Simulation summary

1. α-quartz SiO2(0001) with 9.7 F per nm², etch step (*O)2SiF2 + Cl2(g) → (*O)SiClF2 + *OCl (Cl2 breaking the Si-O back bond), 1.44 nm² cell: transition-state theory on RPBE//r2SCAN+rVV10 (remark: r2SCAN+rVV10 missed its lab check on barriers; a lower path may exist) log10 of the rate of crossing the barrier in s⁻¹ (from the gas at 1 Torr, per free site, 25 °C) -47.4, log10 of the rate of crossing the barrier in s⁻¹ (from the gas at 1 Torr, per free site, 250 °C) -26.2, log10 of the rate of crossing the barrier in s⁻¹ (from the gas at 1 Torr, per free site, 600 °C) -14.8